First-principles data

HSE06 gives CaAg$_{2}$Se$_{2}$ (space group P$\bar{3}$m1) an atomic volume of 23.4 Å³ per atom.

HSE06 gives the (10-10) surface of ScZr3Ru4 (space group R-3m) (5.3 Å film) a workfunction of 3.50 eV.

r²SCAN predicts that the (100) facet of FePt$_{3}$Ga (space group C2/c) (slab thickness = 4.4 Å) has a total magnetic moment per atom of 0.83 μB per atom.

PBEsol gives MgNbCo$_{2}$ (space group Fm$\bar{3}$m) an atomic volume of 13.3 Å³ per atom.

HSE06 gives a neutral Ni-on-Al antisite (next to 4 Al, 4 Nb and 4 Ni) in NbMoNi2Al4 (space group P-4m2) (32-atom cell, from the pure elements) (remark: doubtful: it includes the strain energy of another functional's geometry) an E$_{form}$ of 0.40 eV.

PBEsol gives a Sn atom occupying a Nb lattice site ($\mathrm{Sn_{Nb}}$) in D022 niobium trialuminide (space group I4/mmm) (substituted fraction x = 1/9) a length of lattice vector a of 3.868 Å, a c-axis length of 8.573 Å, an avg. dopant–NN distance (12 neighbors) of 2.915 Å and a volumetric strain based on volume per atom of 2.380 %.

PET-OMat-S (machine-learned potential) gives Hf$_{4}$CuZn (space group P4/mcc) a polycrystalline shear modulus in the Voigt-Reuss-Hill approximation of 27.72 GPa, a polycrystalline Young's modulus (Hill) of 76.50 GPa, a C11 of 147.0 GPa, a C12 of 74.59 GPa, a C13 of 87.84 GPa and a C33 of 165.3 GPa.

LDA predicts that Ge substituting for Sb (3-fold site) in BaSb3 (space group C2/m) (1 in 24) has a near-Fermi-level density of states (DOS, window half-width ≈ 0.4 eV) of 0.198 states/eV per atom.

HSE06 gives the neutral I vacancy ($\mathrm{V_{I}}$) in Ba$_{4}$Se$_{2}$IBr (space group P2/m) (32-atom supercell, elemental reference states) (remark: doubtful: it includes the strain energy of another functional's geometry) an E$_{form}$ of 3.28 eV.

PBEsol predicts that CoNi$_{5}$Al$_{9}$ (space group R3) has an atomic volume of 13.5 Å³ per atom.

PET-OMat-S (machine-learned potential) gives Au$_{12}$Ge (space group Im$\bar{3}$) (remark: without LO-TO splitting) a highest phonon wavenumber at q = 0 (without LO–TO splitting) of 129 cm⁻¹.

SG4 gives the (010) facet of Sc$_{3}$RhGaAl$_{2}$Sn$_{2}$ (space group Amm2) (slab thickness = 6.0 Å) (remark: doubtful) a near-Fermi-level density of states (DOS, window half-width ≈ 0.2 eV) of 0.646 states/eV per atom.

r2SCAN+rVV10 predicts that Hf$_{4}$NiAl (space group P4/mcc) has a near-Fermi-level density of states (DOS, window half-width ≈ 0.4 eV) of 1.113 states/eV per atom.

LDA gives the neutral Zn vacancy ($\mathrm{V_{Zn}}$) (site 5 of 6) in Mg$_{3}$Zn$_{8}$Ga (space group Cm) (36-atom supercell, elemental reference states) (remark: doubtful: it includes the strain energy of another functional's geometry) an E$_{form}$ of 0.79 eV.

r²SCAN gives the neutral Co vacancy ($\mathrm{V_{Co}}$) in CoAl$_{3}$ (space group Cmcm) (24-atom supercell) a near-Fermi-level density of states (DOS, window half-width ≈ 0.4 eV) of 0.305 states/eV per atom.

PBEsol gives the neutral Cu vacancy ($\mathrm{V_{Cu}}$) (next to 5 Cu, 4 Ga and 2 Sc) in Sc$_{3}$Cu$_{6}$Ga$_{5}$ (space group C2/m) (28-atom supercell, elemental reference states) an E$_{form}$ of 1.13 eV.

r2SCAN+D3(BJ)-ATM gives the (100) facet of GaAl$_{2}$AsSb$_{2}$ (space group I$\bar{4}$m2) (slab thickness = 4.2 Å) a computed bandgap energy of 1.53 eV.

BEEF-vdW gives the (100) facet of Ge$_{2}$Te$_{2}$S (space group Cmc2$_{1}$) (slab thickness = 7.7 Å) a workfunction of 5.25 eV.

HSE06 predicts that Ge$_{23}$Se (space group P1) (middle dopant pair) (remark: doubtful: it includes the strain energy of another functional's geometry) has a pair interaction energy (negative = attractive) of -0.802 eV.

r²SCAN gives the (001) surface of Sr2SbBr (space group I41/amd) (10.0 Å film) an ionization potential of 3.93 eV.

PET-OMat-S (machine-learned potential) predicts that Nb$_{4}$Pd$_{4}$Si$_{3}$Ge (space group Pm) has a B$_{0}$ of 186 GPa.

PBEsol predicts that the (110) facet of Ta$_{5}$Mo$_{3}$ (space group P4/mmm) (slab thickness = 4.5 Å) has a near-Fermi-level density of states (DOS, window half-width ≈ 0.2 eV) of 1.272 states/eV per atom.

r2SCAN+D3(BJ)+SOC predicts that the (110) facet of VMo (space group P4/nmm) (slab thickness = 10.8 Å) (remark: doubtful: it includes the strain energy of another functional's geometry) has a surface energy γ of 3.44 J/m^2.

PBEsol predicts that a vanadium atom occupying a Mo lattice site in HfMoN$_{2}$ (space group P$\bar{6}$m2) (25% V substitution) has a near-Fermi-level density of states (DOS, window half-width ≈ 0.4 eV) of 0.440 states/eV per atom.